Simulation summary

GGA-PBE predicts that CaNi2SbBi (space group P4/nmm) has a maximum spin magnetic moment on a single atom of 0.000 μB. GGA-PBEsol gives tetragonal LaCeSb₂Te₂ (space group P4mm, No. 99) (-0.5% [100] uniaxial strain) a maximum spin magnetic moment on a single atom of 0.583 μB, an energy difference ΔE with respect to the unstrained lattice of 0.174 meV atom⁻¹ and an applied uniaxial stress (σ > 0 for tension) of -0.369 GPa. r²SCAN gives monoclinic NiLi₅F₈ (space group C2/m, No. 12) a maximum spin magnetic moment on a single atom of 2.200 μB. HSE predicts that cubic V₂HgS₄ (space group Fd3̄m, No. 227) has a maximum spin magnetic moment on a single atom of 1.911 μB. revTPSS gives monoclinic FeNa₄O₃ (space group Cc, No. 9) (+1% [001] uniaxial strain) a maximum spin magnetic moment on a single atom of 3.360 μB. GGA-PBE predicts that SrMnO3 (space group P63/mmc) (on the lattice of BaMnO3) has a maximum spin magnetic moment on a single atom of 2.477 μB. When unstrained SrMnO3 (cubic perovskite, Pm-3m) is measured, the ordered moment is 2.6 μB (for Mn). WC predicts that tetragonal Ni₅CoFeMn (space group P4/mmm, No. 123) (lattice fixed to that of MnFePtNi₅) has a maximum spin magnetic moment on a single atom of 3.021 μB. GGA-PBE gives tetragonal SnFeBa₂O₆ (space group P4/mmm, No. 123) (-2.25% [001] uniaxial strain) a maximum spin magnetic moment on a single atom of 3.102 μB. GGA-PBEsol gives MnFeTiO5 (space group Cm) a maximum spin magnetic moment on a single atom of 3.447 μB. GGA-PBE gives orthorhombic Sn₄CrLu (space group Cmmm, No. 65) a maximum spin magnetic moment on a single atom of 3.060 μB. PBE+U predicts that tetragonal WGd₂BC (space group P4₂/mnm, No. 136) has a maximum spin magnetic moment on a single atom of 6.930 μB. PBE+U predicts that NiS2O5 (space group C2/c) has a maximum spin magnetic moment on a single atom of 1.810 μB.